{"compound": "am-SiO2 with a surface OH concentration of 4.1 per nm²", "system": "C atom (in a molecule with no bond to the surface; bonded to 2 C and S) of intact adsorbed PhSH, adsorbed at a surface density of 0.69 × 10¹⁴ per cm²", "method": "HSE06 ΔSCF on r²SCAN+rVV10 geometries", "remark": "not checked against measurements; one small patch, and a learned potential made the glass; the surface is metastable, as it has a lower form", "core-level C 1s binding-energy shift (relative to C bonded to 2 C and S in gaseous PhSH) [eV]": -0.57}
{"compound": "second transition state in the aqueous cleavage of the Si-Si bond of SiH(SiH3)2-SiH3 (a cluster model of silicon) by water (helped by NH3)", "system": "3 further explicit waters, etchant at 1 mol/L, associative path; at this point: Si-Si breaks", "method": "B3LYP-D4/C-PCM", "Si(central)–Si(leaving) bond length [Å]": 2.981, "magnitude of the unstable-mode frequency [1/cm]": 73}
{"compound": "Si-I", "system": "Al–Au defect pair (Al(Si)–Au(Si)), total magnetization (μB): 2 for q = 0, 1 for q = -1", "method": "HISS", "remark": "the spin is unsure; from an extrapolated curve; such barriers missed their lab check, and real ones can be far lower", "Eb,n (classical, CC diagram, q = 0 before capture) [eV]": 0.44, "classical h⁺ capture barrier (CCD curve crossing, q_initial = -1) [eV]": 0.73}
{"compound": "Co on Mo's site in free-standing monolayer 2H-MoS2", "method": "HSE", "charge state with the lowest formation energy at midgap EF [e]": 0.00, "largest stable q (signed) [e]": 1, "most negative stable charge state [e]": -1}
{"compound": "L12 LaSn3", "space_group": "Pm-3m", "system": "r2SCAN structure", "method": "PBEsol + Boltzmann transport with a constant relaxation time", "remark": "the same calculation in r2SCAN missed its lab check on Hall coefficients for a constant mean free path", "295 K ordinary Hall coeff. (low field, − for electrons, + for holes) [×10⁻¹⁰ m³/C]": -0.304}
{"compound": "InGaZnO4", "space_group": "P2/m", "system": "Ir-on-Ga substitution, Ga and Zn ordered in rows, charge +3, spin 1/2, about Cs symmetry, nucleus: Zn with 4 O at 1.92 to 2.22 Å, 3.46 Å from the atom with the most spin, mean of 2 alike", "method": "r²SCAN on HSE06 geometries", "remark": "the isotropic part lacks core polarization", "isotropic hyperfine coupling constant of ⁶⁷Zn [MHz]": -1.31, "⁶⁷Zn anisotropic hyperfine constant b (A∥ = a + 2b) [MHz]": 0.09}
{"compound": "cleavage of the Si–N bond by aqueous HF2⁻ in the Si(NH2)3-NHCH3 cluster model of SiCN", "system": "with 3 extra explicit water molecules and 1 M etchant, via an associative route", "method": "ωB97M-V/C-PCM//B3LYP-D4", "remark": "this method missed its lab check; ωB97M-V's Si-N barriers are far below those from measured etch rates", "Gibbs free energy barrier at 25 °C (largest rise from the reactants or any preceding minimum) [kJ mol⁻¹]": 46.2, "log10 of the Eyring rate constant per bond (s⁻¹) at 25 °C and 1 M etchant": 4.7}
{"compound": "amorphous gallium-zinc oxide (5:1 Ga:Zn)", "system": "O atom (bonded to 3 Ga; 3.94 Å from the defect) at an O vacancy holding one H (charge +1; as H on metal; the missing O was bonded to 3 Ga; nearest metals Ga at 1.7 Å, Ga at 1.8 Å, Ga at 2.2 Å, Ga at 3.5 Å and Ga at 3.5 Å)", "method": "r²SCAN", "remark": "such values missed their lab check; a learned potential made the glass", "¹⁷O quadrupole coupling constant (C_Q) [MHz]": 4.88, "EFG asymmetry parameter η": 0.33}
{"compound": "bare tungsten(110)", "system": "reaction AlMe3 → AlMe2* + Me* (AlMe3 = trimethylaluminium) at a full inhibitor layer of (dimethylamino)trimethylsilane (bound by SiMe3(NMe2) → SiC5H14N* + ½ H2; 2.0 per nm²), cell footprint 1.48 nm²", "method": "r²SCAN+rVV10", "remark": "not checked against measurements", "reaction energy from the separated reactants to the adsorbed products [eV]": -1.59}
{"compound": "hcp Ru(11-22) with a flat, clean surface", "system": "primitive 2D unit cell of the surface", "method": "r²SCAN", "remark": "not checked against measurements", "interband share of electron reflection": 0.55}
{"compound": "polar o-phase (Pca21) HfO2 (101) film with 8 layers of metal ions and vacuum on both sides", "system": "P ∥ c, 1 H2O(ads) per face and 1 H⁺ transferred (+ face → − face) per 36 Å² cell", "method": "one-shot HSE06 on r²SCAN+rVV10 orbitals and geometries", "remark": "not checked against measurements; sensitive to the arrangement of H; the k-mesh can miss a band edge", "electron affinity E_vac − EC (bulk EC, surface with positive bound polarization charge) [eV]": 0.97, "EA (bulk band edge, negative polar face) [eV]": 1.23}
{"compound": "amorphous In-Ga-Zn-O (In:Ga:Zn = 3:1:2)", "system": "Zn atom (bonded to 4 O; 3.29 Å from the defect) at interstitial H (charge -1; as a hydroxyl; nearest metals Zn at 2.2 Å, In at 2.4 Å, In at 2.6 Å, In at 2.7 Å and Ga at 3.0 Å)", "method": "r²SCAN", "remark": "not checked against measurements; a learned potential made the glass; metals trap two of the electrons, and in HSE06 such forms are almost never as stable as charge +1; without the cell's charged background, about 0.2 eV higher per unit of positive charge; with the core hole its sign may differ", "initial-state chemical shift of the Zn 1s binding energy from its mean in the defect-free film [eV]": 0.02, "initial-state Zn 1s core-level binding energy shift relative to the same atom in the defect-free structure [eV]": 0.21}
{"compound": "amorphous In-Ga-Zn-O (In:Ga:Zn = 2:1:3)", "system": "O atom (bonded to 4 In; 3.05 Å from the defect) at interstitial H (charge -1; as H on metal; nearest metals Zn at 1.6 Å, Zn at 1.7 Å, In at 2.9 Å, In at 3.1 Å and Zn at 3.3 Å)", "method": "r²SCAN", "remark": "such values missed their lab check; a learned potential made the glass; usually not the lowest form at this charge", "¹⁷O quadrupole coupling constant (C_Q) [MHz]": -1.16, "EFG asymmetry parameter η": 0.81}
{"compound": "bare NiAl(110)", "system": "Cl atom (bonded to Al, and to Al of the surface; one of 2 alike) of intact adsorbed AlCl3, coverage 1.08 per nm²", "method": "r²SCAN ΔSCF on r²SCAN+rVV10 geometries", "remark": "not checked against measurements", "Cl 2p3/2 XPS chemical shift referenced to Cl bonded to Al in the free AlCl3 molecule after addition of the adsorbate-free surface's work function [eV]": -2.70, "Cl 2p3/2 CLS in the initial-state approximation, relative to Cl bonded to Al in gas-phase AlCl3, after addition of the adsorbate-free slab's work function [eV]": 0.02, "Cl 2p3/2 core-level shift minus its initial-state part, both relative to Cl bonded to Al in gas-phase AlCl3 and with the adsorbate-free surface work function added [eV]": -2.72}
{"compound": "wurtzite AlN", "system": "N-on-Al antisite defect, charge -1, spin 1/2, about Cs symmetry, nucleus: Al with 4 N at 1.86 to 1.90 Å, 5.4 Å from the atom with the most spin, mean of 2 alike", "method": "HSE", "e²qQ/h of ²⁷Al [MHz]": 2.15, "EFG asymmetry parameter η": 0.77, "spin density integrated over the atom's Voronoi cell [electrons]": 0.001}
{"compound": "the gas-phase oxidative addition NiCl2 + HCl → NiHCl3", "method": "PBE0-D3(BJ)//ωB97X-D3(BJ)", "remark": "the same calculation in ωB97M-V missed its lab check on transition metals' reaction enthalpies; a species has a lower, rearranged form", "ΔrH(298 K) [kJ mol⁻¹]": 206.7}
{"compound": "(001) face of bare monoclinic WO3", "system": "ordered monolayer of the alcohol C10H5F17O (R-OH → RO* + H*, R = 1H,1H,2H,2H-perfluorodecyl, H* on a surface anion), 2-molecule cell, 3.69 molecules/nm²", "method": "optB88-vdW on rev-vdW-DF2 geometries", "remark": "this kind of calculation missed its lab check; such changes were mostly too negative; protons moved, so the layer isn't quite the equation's product", "surface-dipole contribution to the work function change on coating (vacuum-level step, no band bending) [eV]": -0.40}
{"compound": "rutile TiO2/SiO2 (101) superlattice", "system": "period of 1 + 3 cation planes, relaxed to zero stress, P21, referred to the parent rutile axes", "method": "GGA-PBEsol", "remark": "not checked against measurements", "lattice constant a [Å]": 4.267, "length of lattice vector b [Å]": 4.286, "cell parameter along the c axis [Å]": 2.774, "V per formula unit [Å³]": 25.36, "greatest deviation of any interaxial angle from 90° [°]": 0.6}
{"compound": "loss of the cyclic CCHCHCHCH ligand from adsorbed Mo(cyclo-CCHCHCHCH) to the Mo(111) surface, leaving Mo*", "method": "RPBE//rev-vdW-DF2", "remark": "the saddle has no imaginary mode on a rigid slab", "forward activation barrier from the adsorbed reactant [eV]": 0.78}
{"compound": "gas-phase dissociative ionization e⁻ + SnCl2(OMe) → SnCl(OMe)⁺ + Cl + 2 e⁻", "method": "CCSD(T)//ωB97X-D3(BJ)", "remark": "not checked against measurements", "thermochemical threshold at 0 K [eV]": 11.20}
{"compound": "gas-phase reaction InH3 + H2S → InH2(SH) + H2", "method": "ωB97M-V//PBE0-D3(BJ) in PySCF", "remark": "not checked against measurements; the barrier from the reactants' complex may be much higher", "enthalpy of activation at 298 K (one step, relative to separated reactants) [kJ mol⁻¹]": 39.0}
{"compound": "cyclo-[CH(SiI2)CHCHCHCH] on Si-terminated NbSi2(10-12)", "method": "rev-vdW-DF2", "remark": "this method missed its lab check; a bond is so stretched that an adsorbate may be little more than its pieces; some starts fell apart, so it may be short-lived", "formation energy (gas-phase reference states: HI, SiH4, CH4, H2) [eV]": 2.15}
{"compound": "reaction (Cp)* → cyclo[CCHCHCHCH]* + H* on Al-terminated θ-CuAl2(001)", "method": "rev-vdW-DF2", "remark": "this method missed its lab check; a much lower path may exist", "forward activation barrier from the adsorbed reactant [eV]": 1.34}
{"compound": "bare C54-TiSi2(001) slab", "system": "reaction MoO2Br2 → MoO2* + Br* + Br* (in which further bonds part too), surface cell area 1.57 nm², p = 10 Pa", "method": "transition-state theory on optB88-vdW//r²SCAN+rVV10", "remark": "r2SCAN+rVV10 missed its lab check on sticking probabilities; a lower path may exist; its electronic state is in doubt; other bonds change too; the slab has a lower form", "log10(k_rev/s⁻¹) at 250 °C": 5.5, "log10 of the fraction of impinging molecules that react at 250 °C": 0.0}